DFT results

| compound | system | method | remark | result |
|---|---|---|---|---|
| 0.25 ML O(hcp)/Ru(0001)-(2×2) | Cl atom (in ClMoO2; bonded to Mo) of reacted MoO2Cl2 (split into ClMoO2 (on O and Ru) and Cl (on Ru)), θ = 0.99 nm⁻² | PBEsol ΔSCF on r²SCAN+rVV10 geometries | not checked against measurements; other products may be lower | Cl 2p3/2 core-electron binding energy shift (ΔCEBE) relative to Cl bound to Mo in an isolated MoO$_2$Cl$_2$ molecule once the adsorbate-free substrate's work function is added -2.87 eV |
| bare Mo(110) | Cl atom (bonded to Si; one of 2 alike) of intact adsorbed Si2Cl6, coverage 0.89 per nm² | r²SCAN ΔSCF on r²SCAN+rVV10 geometries | not checked against measurements; at best metastable, as a reacted form is lower; a charge-transfer final state, so the main line may lie higher | Cl 2p3/2 core-electron binding energy shift (ΔCEBE) relative to Cl bound to Si in an isolated Si$_2$Cl$_6$ molecule once the adsorbate-free substrate's work function is added -1.21 eV; final-state relaxation contribution to the Cl 2p3/2 chemical shift from chlorine bonded to silicon in the free Si$_2$Cl$_6$ molecule, vacuum-referenced by adding the adsorbate-free surface's work function -2.19 eV |